Computed values

crystal; case; functional; remark; ¹⁷⁷Hf isotropic hyperfine parameter a_iso [MHz]; ¹⁷⁷Hf anisotropic hyperfine parameter b (A∥ = a + 2b) [MHz]
baddeleyite-type hafnium oxide; Ta-H pair (Ta_Hf–Hᵢ), charge +1, spin 1/2, about C1 symmetry, nucleus: Hf with 7 O at 2.04 to 2.24 Å, 3.37 Å from the atom with the most spin; DD-PBE0 on HSE06 geometries; "hardly checked against measurements for such a metal; this charge is never the stable one; the isotropic part lacks core polarization"; 23.7; -0.52